Computed values

| crystal | symmetry | case | functional | remark | result |
|---|---|---|---|---|---|
| WZn2Ga | No. 123 | - | r²SCAN | the magnetic order is undecided | max. atomic moment 0.15 μ_B; Js 0.00 T; absolute value of the spin polarization at EF 0.00 %; FM stabilisation energy against the most favourable competing order -1.7 meV per magnetic atom |
| SrHPO4 | P212121 | - | a search for surface states (r2SCAN) | may differ on a face or cut of like energy | semilocal-DFT surface bandgap 5.41 eV |
| Bi2MnO4 | No. 135 | - | r2SCAN+rVV10 | - | enthalpy of formation -1.49 eV atom⁻¹ |
| Cs3Bi5O9 | No. 157 | - | HSE | - | calculated minimum vertical gap between the valence and conduction bands 3.09 eV |
| BiTaSe2 | No. 187 | - | r2SCAN+rVV10 | - | B0 80 GPa |
| NaMn7Ir6As | P4/nmm | - | r²SCAN | - | enthalpy of formation -0.45 eV atom⁻¹ |
| GdLu2Al5O12 | I-42d | - | r2SCAN+rVV10 | - | enthalpy of formation -3.60 eV atom⁻¹ |
| BaTaO3 | No. 201 | - | r²SCAN | - | enthalpy of formation -2.98 eV atom⁻¹ |
| BaPbAlSbO6 | No. 216 | - | DD-r2SCANH with spin-orbit coupling | - | calculated E_gap 4.18 eV |
| monoclinic scandium oxyfluoride | - | - | r²SCAN | - | enthalpy of formation -4.08 eV atom⁻¹ |
| CaY2ZrS6 | No. 12 | - | DD-r2SCANH with spin-orbit coupling | - | offset of the lowest direct gap above the band gap computed with DD-r²SCANH 0.35 eV |
| Ca2HfO4 | No. 26 | - | r²SCAN | - | mean atomic volume 13.8 Å³/atom |
| La3SnSb4S12 | No. 1 | (10-1) surface plane | r2SCAN+rVV10 | - | surface energy per unit area 0.31 J/m2 |
| Pd2AgHg | Amm2 | - | r²SCAN | - | enthalpy of formation -0.15 eV atom⁻¹ |
| CaSiN2 | Pbca | - | r²SCAN | - | net spin moment 0.00 μ_B/atom |
| K2Nb6P3S6 | No. 26 | - | r²SCAN | - | ρ 4.59 g/cm3; formation energy with respect to competing phases -3 meV per atom; atomisation energy per atom 5.34 eV atom⁻¹; DOS at EF 0.17 per eV per atom |